- SiH3N(CH3)2* → N(CH3)2* + SiH3* step on a mixed Ni/Si-terminated NiSi(111) slab carrying 6.9 co-adsorbed Cl per nm², 1.16 nm² cell: harmonic transition-state theory on r²SCAN+rVV10//rev-vdW-DF2 (remark: the same calculation in rev-vdW-DF2 missed its lab check on clean surfaces' barriers; the layer rearranges into a higher form than its reference, and a lower one may exist; only an estimate, as no saddle converged; may be too fast, as any rise to the separated fragments isn't counted) log10 k_f(200 °C) in s⁻¹ -3.7, log10 k_f(300 °C) in s⁻¹ -1.1, log10 k_f(400 °C) in s⁻¹ 0.7, log10 of the reactive sticking probability at 300 °C, assuming no blocking by the layer -12.1
- ZnTe [F-43m], Sn on Te's site, charge -2, no free-carrier scattering, 1e20 defects/cm³: r²SCAN + T-matrix and Boltzmann transport (remark: this method missed its lab check on dopants that give free carriers; the defect's scattering is probably a little low; the change in the bonds probably reaches beyond the atoms calculated) defect contribution to the mean phonon scattering rate at 0.5 THz 0.073 ns⁻¹, defect contribution to the mean phonon scattering rate at 1 THz 2.8 ns⁻¹, defect contribution to the mean phonon scattering rate at 1.5 THz 71 ns⁻¹, defect contribution to the mean phonon scattering rate at 2 THz 49 ns⁻¹
- amorphous InGaO_x (In/Ga = 1/5), O atom (neighbours Ga at 1.77 Å (which has 4 O), Ga at 1.82 Å (3 O); 2.96 Å from the defect) at an O vacancy (charge 0; the missing O was bonded to 3 Ga; nearest metals Ga at 1.5 Å, Ga at 1.5 Å, Ga at 3.4 Å, Ga at 3.7 Å and Ga at 3.7 Å), 1 eV broadening, energy scale calibrated to ZnO's measured peak: r²SCAN with a full core hole (remark: not checked against measurements; a learned potential made the glass; includes a lasting rearrangement of the glass) X-ray absorption cross-section σ at O K-edge peak 1 of 5 0.69 Mb, O K-edge XAS peak cross-section (peak 2 of 5) 0.71 Mb, peak absorption cross section σ_peak at the oxygen K edge (3rd peak out of 5) 0.73 Mb, oxygen K-edge X-ray absorption cross section at peak 4 of 5 0.57 Mb, oxygen K-edge X-ray absorption cross section at peak 5 of 5 0.49 Mb
- gas-phase oxidative-addition TS for RuCl2(CO)2 + N2H4 → Ru(NH2)2Cl2(CO)2, singlet path, step 2 of 2: ωB97X-D3(BJ) (remark: spin-contaminated) abs(ν_imag) 730 cm-1, Hirshfeld charge of the first reactant fragment -0.16 e, magnitude of the fragment spin population of reactant 1 0.49
- siloxane-terminated α-quartz SiO2(0001), bare, etch step (*O)3SiF + HF(g) → (*O)2SiF2 + *OH (HF breaking the Si-O back bond; once the site has reacted with 1 HF), 1.44 nm² cell: RPBE//r²SCAN+rVV10 (remark: r2SCAN+rVV10 missed its lab check on barriers) activation energy E_a with respect to the adsorbed reactant state 1.23 eV, relative TS energy (separated reactants = 0) 1.17 eV, reverse barrier height 0.73 eV
- reaction Ni(CH2CHCH2)(Cp)* → Ni(CH2CHCH)(Cp)* + H* on Ni-terminated δ-Ni2Si(100) (axes b < a < c) precovered with 2.9 N(CH3)2 per nm², 1.05 nm² cell: rev-vdW-DF2 (remark: this method missed its lab check on clean surfaces' barriers; the surface itself rearranges; the layer rearranges into a higher form than its reference, and a lower one may exist) transition-state level on the energy profile, with the gas-phase reactant as zero -0.64 eV
- amorphous InGaZnO_x (In/Ga/Zn molar ratio 1/3/6), O atom (bonded to 1 Ga and 2 Zn; 3.54 Å from the defect) at an O vacancy holding one H (charge -1; as H on metal; the missing O was bonded to 2 Ga and 2 Zn; nearest metals Zn at 1.8 Å, Zn at 2.2 Å, Ga at 2.7 Å, Ga at 3.1 Å and Ga at 3.4 Å): r²SCAN (remark: not checked against measurements; a learned potential made the glass; it may ionize in a larger cell; metals trap two of the electrons, and in HSE06 such forms are almost never as stable as charge +1; without the cell's charged background, about 0.2 eV higher per unit of positive charge; with the core hole its sign may differ) ΔE_B(O 1s, initial state) with respect to the pristine-film O average -0.20 eV, initial-state oxygen 1s core-electron binding energy minus that of the same atom without the defect 0.19 eV
- Si(OEt)4 adsorbed on chlorinated rutile TiO2(110), with 2.6 terminal Cl and 2.6 bridging Cl per nm², coverage 0.87 per nm², intact: ωB97M-V//r²SCAN+rVV10 (remark: not checked against measurements; depends on the slab's thickness) adsorption energy E_ads (negative = exothermic) -1.22 eV
- otherwise hydrogen-covered AlN(0001) surface, reaction GaCl3(g) + NH2* → NH(GaCl2)* + HCl(g) (exchange with a surface group; the two bonds swap partners) at a surface Al atom, H on three top atoms in four, a neighbouring Al bears H, 1.00 nm² cell: RPBE//r²SCAN+rVV10 (remark: not checked against measurements; the surface rearranged as it relaxed) energy of reaction between isolated reactants and isolated products 0.12 eV
- amorphous In-Zn oxide (In:Zn = 5:1), O atom (bonded to 4 In; 3.38 Å from the defect) at an O vacancy (charge +2; the missing O was bonded to 4 In; nearest metals In at 2.3 Å, In at 2.7 Å, In at 2.7 Å, In at 2.8 Å and In at 3.4 Å): r²SCAN (remark: such values missed their lab check; a learned potential made the glass) nuclear quadrupole coupling constant C_Q of ¹⁷O 1.92 MHz, electric field gradient asymmetry parameter 0.56
- W on Te's site in free-standing monolayer 2H-MoTe2: HSE06 (remark: the spin is unsure; such sites, shapes and spins missed their lab check) total magnetic moment (spin only) in charge state -2 2 μB
- freestanding MoSe2 monolayer with adsorbed PH3, coverage 0.66 per nm², intact: r²SCAN+rVV10 d_min(P_ads···Se_surf), nonbonded 3.58 Å, largest adsorption-induced change in P-H bond length 0.002 Å
- hydrogen interstitial defect in amorphous In-W-Zn oxide of metal composition In:W:Zn = 3:1:2, mean over sites: HSE06 (remark: a learned potential made the glass; not checked against measurements; leaves out levels buried in the valence band, so may be too shallow) KS defect level (filled) relative to CBM, q = -1, hydroxyl configuration beside two trapped electrons -1.51 eV
- bare Ge(100) in the p(2×2) buckled-dimer reconstruction, surface Ge atom (bonded to 3 Ge, and to N of the adsorbate; 0.6 Å below the adsorbate-free surface's top heavy atom) beside the adsorbed product of the step Ta(NMe2)5 → Ta(NMe2)4* + NMe2*, coverage 0.78 per nm²: r²SCAN+rVV10 (remark: the product may have lower forms) d_min(Ge–Ge) 2.46 Å, longest Ge–Ge bond length 2.62 Å, surface–adsorbate Ge–N bond length 2.11 Å
- β-phase Si3N4 (10-10) surface with areal densities of 4.5 NH2/nm² and 4.5 NH/nm², band of the symmetric N-H stretch of weakly hydrogen-bonded NH2 bonded to Si (one mode per cell) at the reacting site after the step N-H* + Hf(NMe2)4 → N-Hf(NMe2)3* + HNMe2, 1.3 nm² cell: r²SCAN+rVV10 (remark: such values missed their lab check in r2SCAN+rVV10; the product may have lower forms; rough for a hydrogen-bonded group) Morse estimate of the anharmonic vibrational wave number 3279 cm-1
- amorphous GaZnO_x (Ga/Zn = 1/1), O atom (bonded to 2 Ga and 2 Zn; 2.62 Å from the defect) at interstitial H (charge -1; as a hydroxyl; nearest metals Zn at 2.4 Å, Ga at 2.4 Å, Zn at 2.4 Å, Zn at 2.6 Å and Ga at 3.2 Å): r²SCAN (remark: such values missed their lab check; a learned potential made the glass; metals trap two of the electrons; includes a lasting rearrangement of the glass) nuclear quadrupole coupling constant C_Q of ¹⁷O -3.27 MHz, electric field gradient asymmetry parameter 0.66
- reaction of the HF2⁻ anion with SiF3–OSi(OH)3 (model compound for SiO2) that cleaves the Si–O linkage in water, 2 further explicit waters, etchant at 1 mol/L, associative path: PBE0-D3(BJ)/SMD//B3LYP-D4 (remark: this method missed its lab check) Gibbs free energy of the reactant complex relative to the separated reactants at 25 °C -2.3 kJ/mol, free-energy difference at 25 °C (first intermediate, an adduct, minus separated reactants) -29.1 kJ/mol, ΔG(TS2, Si–F formation + H transfer) vs. separated reactants at 25 °C 5.3 kJ/mol, relative Gibbs energy of the adduct INT2 (25 °C, separated reactants as zero) -14.8 kJ/mol, G_rel of the 3rd intermediate (adduct, T = 25 °C, zero at isolated reactants) -31.2 kJ/mol, fourth transition-state free energy with respect to infinitely separated reactants (silicon–oxygen bond cleavage, 25 °C) -17.4 kJ/mol
- Sc2O3 (amorphous), one H2 molecule, at one cell's lowest site, centred 1.95 Å from the nearest atom of the undisturbed glass, closest contact H to O 1.85 Å: PBE0-D3(BJ) on r²SCAN+rVV10 geometries (remark: not checked against measurements; a learned potential made the glass; bonds of the glass change; for the intact gas, which may also react with the glass) solution energy (relative to the free gas, negative if bound) 0.53 eV
- [AsO3(C2H3O2)]²⁻(aq), tetrahedral, singlet, ligand bound by 1 carboxyl O; ligand, in any protonation state: acetate: ωB97M-V/SMD//B3LYP-D4 with 12 explicit outer waters total IAO charge on the outer water molecules -0.67 e
- H-terminated Si(110) (one H per surface Si atom), etch step (*Si)Si(OH)3 + HF(g) → *SiH + SiF(OH)3(g) (HF breaking the last Si-Si back bond; once the site has reacted with 2 H2O), 1.25 nm² cell: r²SCAN+rVV10 (remark: not checked against measurements; may include the relief of strain in an etched pit) E(separated products) − E(separated reactants) -2.93 eV, energy of the adsorbed products relative to the separated reactants -3.24 eV, E_des of the gaseous product 0.31 eV
- bare zinc-blende ZnS(110), C atom (bonded to 3 H and Si; one of 3 alike) of intact adsorbed SiMe3Cl, coverage 0.82 per nm²: r²SCAN+rVV10 C–H bond length 1.09 Å, C–Si bond length 1.85 Å, perpendicular height above the outermost heavy atom of the adsorbate-free substrate 4.1 Å
- amorphous Ga2O3, Ga atom (bonded to 5 O; to 6 O without the defect; 2.38 Å from the defect) at interstitial H (charge +1; as a hydroxyl; nearest metals Ga at 2.3 Å, Ga at 2.4 Å, Ga at 2.4 Å, Ga at 2.5 Å and Ga at 2.9 Å): HSE06 on r²SCAN geometries (remark: such values missed their lab check; a learned potential made the glass) ⁷¹Ga C_Q -12.1 MHz
- RuAl [Pm-3m], randomly placed Ru atoms on Al sites, 2.8 per 100 lattice sites, or 6% of the Al sites, begun with parallel moments, atoms at rest, averaged over directions: r²SCAN + Kubo-Greenwood on PBEsol geometries (remark: this functional tends to overestimate metals' moments) residual electrical resistivity of the up-spin subband alone (initial moments taken as spin up) 41 micro-ohm cm, ρ_0↓ (↓ = spin antiparallel to the starting moments) 35 micro-ohm cm
- the transition state of the gas-phase oxygen transfer Ru(CH3)Cp(CO) + N2O → RuO(CH3)Cp(CO) + N2, triplet path, step 1 of 2: ωB97X-D3(BJ) abs(ν_imag) 329 cm-1, r(Ru–N) for the extra bond linking the two reactants 2.39 Å, Ru-N Mayer bond order (extra bond between the reactants) 0.39, Hirshfeld charge of the first reactant fragment 0.40 e, fragment spin population of reactant 1 1.02
- W(110) with 14.2 nm⁻² of F added to the clean surface, one impact of a neutral 25 eV Ar atom, incident along the normal, aimed at a point 0.1 Å from the highest atom, which is F, on a line that passes 0.08 Å from F 1.6 Å above the top and 1.37 Å from W at the top, slab at 0 K, depths below the host's highest atom, negative above it: r²SCAN molecular dynamics (remark: one trajectory, not a mean) projectile depth at 1.2 fs -4.80 Å, projectile depth at 7.1 fs -4.15 Å, projectile depth at 13 fs -3.51 Å, projectile depth at 20.5 fs -2.83 Å, projectile depth at 21.8 fs -2.74 Å, projectile depth at 48.7 fs -2.34 Å
- GaP, Va_P-Mg_Ga associate, charge +1, spin 1/2, about C3v symmetry, nucleus: Ga with 3 P at 2.32 Å, with the most spin, mean of 3 alike: r²SCAN on HSE06 geometries (remark: this charge is never the stable one; the isotropic part lacks core polarization; in a test radical the isotropic part was over 25% off the all-electron value) Fermi contact term for ⁶⁹Ga 55.6 MHz, dipolar hyperfine coupling T(⁶⁹Ga) (A∥ = A_iso + 2T) 31.6 MHz
- C interstitial near the Al2O3/4H-SiC(0001) interface, 4.4 Å into the 4H-SiC from interface 1, the Si face, (0001), of 4H-SiC against Al2O3, bonded to 1 C + 2 Si at charge +2, bonded to 1 C + 3 Si at charge -2: HSE06 (remark: one site in one model) integrated spin density in charge state +2 0.00 μB, length of the shortest bond formed by the C atom, with C, in the +2 charge state 1.257 Å, IAO charge of the C atom, charge state +2 -0.28 e
- ZnF2(110), ligand transfer F* + BBr3 → Br* + BFBr2, which hands Br to a top Zn atom (originally bonded to 5 F), 1.65 nm² cell: ωB97M-V//r²SCAN+rVV10 (remark: not checked against measurements; the product has a lower form) energy change from the most tightly bound state found to the separated products 1.45 eV
- inward diffusion of O at the Si-terminated tetragonal MoSi2(112) surface, the most weakly bound atom of an adsorbed layer of 9.7 O atoms/nm² (8 per cell), with the others left on the surface, from its most stable site up to 2.15 Å deep to that 2.15 to 4.3 Å deep: r²SCAN+rVV10 on rescaled rev-vdW-DF2 geometries (remark: not checked against measurements; the layer reconstructs the surface, and other reconstructions may be lower; a whole plane shifted sideways, so it may depend on the slab's size; metastable, as a structure with a displaced host atom lies over 1 eV lower; not the effective barrier, as the route passes a lower minimum that would trap the atom) transition-state energy relative to the initial state, excluding zero-point energy 3.40 eV
- zinc-blende BN, H_i-Mg_B associate, charge -1, spin 1/2, about C3v symmetry, nucleus: N with 3 B at 1.50 to 1.51 Å and 1 Mg at 1.85 Å, 2.0 Å from the atom with the most spin, mean of 3 alike: HSE06 (remark: this charge is never the stable one) PAW-sphere p spin population of the atom 0.033 electrons
- Sb6/Ag(111), lowest heaped or upright form: r²SCAN+rVV10 smallest Sb-Sb separation within the cluster 2.85 Å, shortest distance to a surface Ag atom 2.77 Å, overall charge state of the cluster from Bader charge analysis 0.13 e, Hirshfeld net spin population N↑ − N↓ of the cluster 0.0 μB, cluster–substrate binding energy excluding the relaxation of the detached cluster (positive = bound) 6.86 eV
- chlorinated HfO2(-111) (monoclinic) with 2.3 terminal Cl and 6.9 bridging Cl per square nanometre, one impact of a neutral 25 eV Ar atom, incident along the normal, aimed at a point 0.1 Å from the middle of the widest gap between the top atoms, on a line that passes 0.14 Å from O 0.6 Å below the top and 1.89 Å from Hf 0.1 Å below the top, slab at 0 K: r²SCAN molecular dynamics (remark: one trajectory, not a mean) largest depth attained by Ar along the inward normal from the uppermost host atom (negative above it) -0.28 Å, minimum projectile–Cl separation during the impact 2.29 Å, minimum projectile–Hf separation during the impact 2.00 Å, minimum projectile–O separation during the impact 1.74 Å